DFT results

Task: estimate the HSE result for the (001) surface of Li2O in P42/mnm (12.2 Å film).
Answer: mean distance to the nearest neighbour 1.839 Å, distance between the film's outermost nuclei 10.53 Å and shortest distance between two atoms 1.741 Å

Q: What does GGA-PBEsol give for the (110) facet of NbMo$_2$ in I4/mmm (11.2 Å film)?
A: The work function is 4.53 eV.